## amorphous In-Ga-Zn oxide (In:Ga:Zn = 1:2:1), In atom (bonded to 6 O at 2.11 to 2.30 Å), defect-free, quenched sample 1
r2SCAN with semicore states results
remark: such values missed their lab check, which had only other elements; a learned potential made the glass
quadrupole coupling constant C_Q of ¹¹⁵In: -99 MHz

## indium zinc oxide (amorphous, 1 In per 1 Zn), In atom (neighbours O at 2.06, 2.16, 2.27 and 2.36 Å; H at 1.83 and 2.04 Å; nearest metal Zn at 3.38 Å; 1.83 Å from the defect) at an O vacancy holding two H (charge 0; as two H on metals; the missing O was bonded to 4 In; nearest metals In at 2.1 Å, In at 2.1 Å, In at 2.3 Å, In at 2.5 Å and In at 3.5 Å)
HSE06 on r2SCAN geometries results
remark: such values missed their lab check, which had only other elements; a learned potential made the glass; includes a lasting rearrangement of the glass
quadrupole coupling constant C_Q of ¹¹⁵In: -307 MHz
η_Q: 0.56

## amorphous InGaZnO4 (cooled at 3 K/ps), In atom (bonded to 5 O at 2.07 to 2.24 Å), defect-free, quenched sample 2
r²SCAN results
remark: such values missed their lab check, which had only other elements; a learned potential made the glass
quadrupole coupling constant C_Q of ¹¹⁵In: -200 MHz
η_Q: 0.42

## amorphous mixed oxide of indium, gallium and zinc in the atomic proportions 4:1:1, In atom (bonded to 6 O; 2.59 Å from the defect) at interstitial H (charge -1; as a hydroxyl; nearest metals In at 2.6 Å, In at 2.6 Å, Zn at 2.7 Å, In at 2.8 Å and In at 2.8 Å)
LAK on r2SCAN geometries results
remark: such values missed their lab check, which had only other elements; a learned potential made the glass; metals trap two of the electrons, and in HSE06 such forms are almost never as stable as charge +1
quadrupole coupling constant C_Q of ¹¹⁵In: 159 MHz